Simulation summary

Ti2CuAs4 (space group P-4m2) / MACE-MPA-0 (machine-learned potential) / E_form -0.49 eV atom⁻¹
HgCd₃S₂Te₂ (space group P3m1) / DFT (LDA) (remark: doubtful: it includes the strain energy of another functional's geometry) / E_form -0.39 eV atom⁻¹
Ge₃P₄ (space group P-43m) / PET-OMAD-S (machine-learned potential) / E_form 0.02 eV atom⁻¹
AgNaCdSiS₄ (space group I-4) / hybrid DFT (HSE06) / E_form -0.78 eV atom⁻¹